First-principles data

- Ni3Sn4 in C2/m: optB88-vdW electronic DOS in a window of about ±0.2 eV centered on the Fermi energy 0.465 states/eV per atom